{"formula": "MoSSe", "sg": "No. 11", "xc": "r2SCAN+rVV10", "mean Mo-site bond distance (CN = 6) [Å]": 2.502}